DFT results

Ca-Mg-Y compound CaMg8Y3 (space group #156), neutral interstitial C atom (C_i), 36-atom cell, from the pure elements by DFT-r2SCAN → defect formation energy 0.53 eV
shcherbinaite (vanadia) by DFT-r2SCAN → length of lattice vector a 3.541 Å, lattice constant b 11.52 Å, cell length c 4.371 Å [experimental value: a = 11.52 Å (oP14, on the paper's own axes)]
AgSbSe (space group #62) by DFT-HSE06 → average electron effective mass 0.07 m₀
CdPb4Se2Te3 (space group #8) by TPSSh → calculated width of the largest electronic gap close to E_F 0.965 eV, calculated HOMO-LUMO gap 0.965 eV
LaFe2Si (lanthanum iron silicide) (space group #160) by DFT-HSE06 → DOS within ~0.2 eV of E_F 0.581 states/eV per atom, spin polarisation near the Fermi level -34.91 %, maximum spin magnetic moment on a single atom 2.704 μB
Pd-Hg compound PdHg (space group #198), (001) surface, 13.0 Å film by DFT-HSE06 → calculated energy gap 0.00 eV
Ti-Ru-Pt-Al compound Ti2Ru4PtAl3 (space group #160) by PET-OMat-S (machine-learned potential) → volume 14.1 Å³/atom
AlAs3BGa (space group #44) by r²SCAN+D3(BJ) → formation energy from the elements -0.21 eV atom⁻¹
Ba-Ag-Cu compound Ba2AgCu (space group #160), neutral Cu vacancy (V_Cu), 28-atom cell by DFT-HSE06 → DOS within ~0.4 eV of E_F 0.673 states/eV per atom
Hf2PtS3Se3, neutral S vacancy (V_S) (site 1 of 3) in a sheet, 27-atom cell by HISS+SOC → EA 5.45 eV
Hf-Ru-Ni compound Hf5Ru4Ni (space group #123), (110) surface, 9.0 Å film by DFT (LDA) (remark: doubtful: it includes the strain energy of another functional's geometry) → surface energy 2.42 J/m^2
V-W compound V3W (space group #63) by PET-OMAD-S (machine-learned potential) → volume 13.6 Å³/atom